| compound | space group | system | method | remark | result |
|---|---|---|---|---|---|
| cubic Al (aluminum) | Fm-3m, #225 | cleavage along a (111) plane decorated with B interstitials, boron sheet concentration 3.63/nm², equivalent to 1 in every 4 primitive planar cells, neutral supercell, split at an interlayer distance of 2.30 Å | r2SCAN | not checked against measurements | change in relaxed ideal work of fracture per B atom (energy at the new surface minus that in the bulk, negative if embrittling) -0.11 eV; relative shift of the relaxed separation work from the pure-crystal value -3.3 %; relaxed work of separation W_sep (both surfaces combined) 1.827 J/m2 |
| •N≡Ga3 center near the SiO2 interface with polar Al0.25Ga0.75N surfaces | - | 0.9 Å into the Al0.25Ga0.75N from interface 2, the N face, (000-1), of Al0.25Ga0.75N against SiO2, total charge 0, reaction: N-H + H′2 → N-H′ + HH′ | HISS | one path at one site in one model; not checked against measurements | initial-state energy relative to the isolated neutral passivated site and gas-phase H2 -0.01 eV; transition-state energy ETS referenced to the isolated neutral passivated dangling bond and H2(g) 2.63 eV; relative energy of the final state (zero = neutral passivated site alone + H2 gas) -0.01 eV |
| hexagonal Ge (germanium) | P63/mmc, #194 | hexagonal-diamond structure, in tension along [10-10], other stresses relaxed | PBEsol | the same calculation in r2SCAN missed its lab check | ideal tensile strength (ITS, first local maximum in true stress) 12.6 GPa |
| gas-phase addition reaction of OsO4 with SiH2Cl2 giving OsO3(SiH2ClO)Cl | - | - | PBE0-D3(BJ)//ωB97X-D3(BJ) | not checked against measurements | ΔrH(298 K) 57.0 kJ/mol |
| polar orthorhombic (Pca21) HfO2 with Lu on 6.25% of the cation sites and compensating vacancies on 1.56% of the O sites | - | (111) film at 0% biaxial strain, one quasi-random Hf30Lu2O63 cell, uniform polarization reversal with oxygen crossing the cation planes, through Pbcm | PBEsol | not checked against measurements | polarisation switching barrier 169.7 meV per formula unit; energy of the switched state relative to the initial state, with the dopant sites unchanged 2.4 meV per formula unit; spontaneous polarization Ps (half the switched charge along c) 67.0 μC/cm2 |
| reaction Ni(Me-amd)2* → Ni(CH3NC(CH3)NCH2)(Me-amd)* + H* on Al/Ni-terminated NiAl(110) precovered with 11.0 H per nm² | - | 1.64 nm² cell, Me-amd: N,N'-dimethylacetamidinate | RPBE//rev-vdW-DF2 | - | activation energy (Ea) relative to the adsorbed reactant state 2.05 eV; saddle-point energy with respect to the gaseous reactant 1.47 eV |
| a-InGaZnO4 cooled at a rate of 3 × 10¹² K/s | - | mean spectrum of 8 random O atoms, non-defective cell, melt-quench realization 5, spectrum broadened by 1 eV, photon energies calibrated using the experimental ZnO peak | r²SCAN with half a core hole | such values missed their lab check; a learned potential made the glass | onset energy of the oxygen K-edge NEXAFS spectrum at the 0.25 Mb level 531.84 eV; absorption-weighted mean photon energy ⟨E⟩ at the O K edge from 528 to 548 eV 538.90 eV; O K-edge XAS peak position (1st of 2 peaks) 535.2 eV; absorption peak position E_peak at the O K edge (peak 2 of 2) 537.3 eV |
| non-crystalline Ga-Zn oxide of metal composition Ga:Zn = 5:1 | - | O atom (bonded to 3 Ga; 3.36 Å from the defect) at interstitial H (charge -1; as a hydroxyl; nearest metals Zn at 2.3 Å, Ga at 2.3 Å, Ga at 2.4 Å, Ga at 2.7 Å and Ga at 3.0 Å) | r2SCAN | such values missed their lab check; a learned potential made the glass; metals trap two of the electrons; includes a lasting rearrangement of the glass | electric quadrupole coupling constant C_Q of the O-17 nucleus 5.57 MHz; EFG asymmetry parameter η 0.35 |
| SiH3SiH2SiH2 adsorbed on Si-terminated PtSi(011) (axes b < a < c) precovered with 15.8 Si per nm² | - | 1.58 nm² cell | r²SCAN+rVV10//rev-vdW-DF2 | the same calculation in rev-vdW-DF2 missed its lab check on clean surfaces; the surface itself rearranges; the layer rearranges into a lower form than its reference; the search may have missed a lower arrangement of the layer | E_f (vs. SiH4(g), H2(g)) -1.03 eV; ΔE_ads relative to the clean surface (positive = weaker adsorption) 0.16 eV |
| normal-density amorphous SiO2 generated by bond switching | - | one Cl2 molecule, at one cell's bottleneck, in a ring of 8 Si and 8 O atoms, centred 2.34 Å from the nearest atom of the undisturbed glass, closest contact Cl to O 2.75 Å | rev-vdW-DF2 on r²SCAN+rVV10 geometries | not checked against measurements; the glass is a bond-switching model | permeation barrier (highest point on the lowest-barrier path through the glass, relative to the free gas) 0.69 eV; migration barrier from the lowest-energy site to the highest saddle point on the most favorable path through the glass 1.11 eV |
| bare Rh(111) slab | - | C atom (in CO; bonded to O, and to Rh of the surface) of reacted Cr(CO)6 (split into C4CrO4 (on Rh) and 2 × CO (on Rh)), 1.01 nm⁻² coverage | r²SCAN ΔSCF on r²SCAN+rVV10 geometries | not checked against measurements; other products may be lower | C 1s BE shift (adsorbate-free surface WF added, ref. C bound to O and Cr in Cr(CO)6 gas) -2.45 eV; initial-state part of the C 1s shift (relative to C bonded to O and Cr in gaseous Cr(CO)6, after adding the adsorbate-free surface's work function) 0.04 eV; final-state (screening) part of the C 1s shift (relative to C bonded to O and Cr in gaseous Cr(CO)6, after adding the adsorbate-free surface's work function) -2.49 eV |
| orthorhombic ZrSi2 (zirconium disilicide) | Cmcm, #63 | S bound to the Zr vacancy, S coordinated by 2 Si and 5 Zr, host Si displaced from the lattice sites | PBEsol on rescaled r²SCAN geometries | not checked against measurements | binding energy of interstitial sulfur to the vacancy excluding ZPE (positive for attraction) 2.31 eV; zero-point-corrected vacancy binding energy E_bind of interstitial S (ZPE from r2SCAN, positive when binding is favorable) 2.31 eV |
| clean GaN(10-10) surface | - | reaction Ga(CH3)3(g) → Ga(CH3)2* + CH3* (dissociative adsorption; Ga(CH3)2 goes to the N atom and CH3 to the Sc atom) at two bonded surface atoms (bare Sc and bare N), periodic surface cell, 1.32 nm² | rev-vdW-DF2//r²SCAN+rVV10 | not checked against measurements | pre-reaction adsorption energy, negative when bound -1.97 eV |
| monoclinic HfO2 | P21/c | La on Hf's site next to Nb on Hf's site, charge -1, spin 1/2, about C1 symmetry, nucleus: Hf with 7 O at 2.06 to 2.26 Å, 3.42 Å from the atom with the most spin | PBEsol on HSE06 geometries | - | atomic spin population (Voronoi partitioning) 0.011 electrons |
| orthorhombic ScPtGa | Pnma, #62 | - | r²SCAN + SOC + Boltzmann transport | the same calculation in r2SCAN missed its lab check | electron mean free path λ along a at 295 K, from the ρλ product and the phonon-limited resistivity 4.23 nm; b-axis electron mean free path at 295 K, ρλ/ρph 4.91 nm; c-axis electron mean free path at 295 K, ρλ/ρph 5.38 nm; electron mean free path along [100], weighted by contribution to the current, at 295 K 4.79 nm; current-weighted electron mean free path along the b axis at 295 K 5.26 nm; electron mean free path along [001], weighted by contribution to the current, at 295 K 6.10 nm |
| Cl-decorated O vacancy near the SiO2/Si3N4 interface | - | a-Si3N4 side of interface 1, d = 0.2 Å | HSE06 | one site in one model; a metastable level; this method missed its lab check | trap energy ET − EV for the +1/0 transition, with respect to the a-Si3N4 valence band 2.49 eV |
| ZrO2 + 6.25 at.% La (cation basis), orthorhombic Pbca, antipolar, with 1.56% of O sites empty to balance the dopant charge | - | εxx = εyy = -1% referred to the polar phase's (001) plane, this phase's own lowest-energy orientation, one SQS realization, Zr30La2O63 | HSE06 on r²SCAN+rVV10 geometries | not checked against measurements | theoretical Eg (counting any defect levels) 5.02 eV |
| hydroxylated w-ZnO(0001) with a bridging OH coverage of 5.6 nm⁻² | - | surface O atom (bonded to H and Zn, and to Sn of the adsorbate; 0.7 Å above the adsorbate-free surface's top heavy atom) beside the adsorbed product of the step O-Sn(OMe)3* + H2O → O-Sn(OH)(OMe)2* + MeOH (earlier: Sn(OMe)4 monomer binds at O-H and loses OMe as MeOH), 0.92 nm⁻² coverage | r²SCAN ΔSCF on r²SCAN+rVV10 geometries | its lab check passed, but had no case like this; the slab has an unscreened polarization field; the slab's own field lowers the top's lines by roughly 0.2 eV against the substrate's; the product may have lower forms | binding energy Eb of the oxygen 1s level with respect to the vacuum level of the surface without adsorbates (calibrated to one measured line) 535.31 eV; EB(O 1s) − EB(substrate O 1s) 2.03 eV; O 1s CLS in the initial-state approximation, relative to the substrate peak 0.92 eV |
| wurtzite gallium nitride | P63mc, #186 | Mg_Ga-F_N pair, charge 0, spin 1/2, about C1 symmetry, nucleus: Ga with 3 N at 1.95 to 1.96 Å, with the most spin | HSE06 | this charge is never the stable one; the isotropic part lacks core polarization | isotropic hf interaction constant a of ⁶⁹Ga 2061 MHz; dipolar hyperfine coupling T(⁶⁹Ga) (A∥ = A_iso + 2T) 91.9 MHz |
| layered hexagonal AlN alloyed with Ca and Ti (8.33% and 8.33% of the cation sublattice, respectively), flat layers imposed | - | wz (0001) in-plane lattice, ε∥ = +2%, 1 SQS, Al40Ca4Ti4N48 | LDA | not checked against measurements | relative energy with respect to the wurtzite film 189.0 meV per formula unit |
| Al(C2H5)Cl2(ads) → AlCl2(ads) + C2H5(ads) on mixed-terminated (Al/Ru) RuAl(110) | - | - | RPBE//rev-vdW-DF2 | this method puts whole depositions too far uphill | ΔEr (each adsorbed species calculated separately) 0.07 eV |
| an α-In2Se3-type monolayer of GaInSe3 (Se-Ga-Se-In-Se from the bottom) | - | relaxed from a polar start, fourfold metal below and sixfold above | PBEsol with spin-orbit coupling | not checked against measurements | vacuum-aligned VBM at Γ (upper-side vacuum) -6.039 eV; zone-center conduction-band minimum (CBM) measured from the upper-surface vacuum level -5.708 eV |
| clean (11-20) surface of the 4H polytype of SiC | - | Cl atom (bonded to Hf; Cl-Hf 2.33 Å) of intact adsorbed HfCl4, 0.93 nm⁻² coverage | r²SCAN+rVV10 | - | z coordinate relative to the highest non-hydrogen atom of the slab without adsorbate 3.7 Å |
| a (001) superlattice of perovskite SrTiO3 and SrZrO3 | - | 1 and 3 cation planes in turn, stress-free, space group Pc, pseudocubic axes a ≤ b | r²SCAN+rVV10 | not checked against measurements | cell parameter a 4.067 Å; lattice constant b 4.067 Å; c 4.044 Å; V per formula unit 66.89 Å^3; average bond angle at anions shared by neighboring octahedra 158.4 deg; maximum deviation from 90° of the angles between lattice vectors 0.1 deg |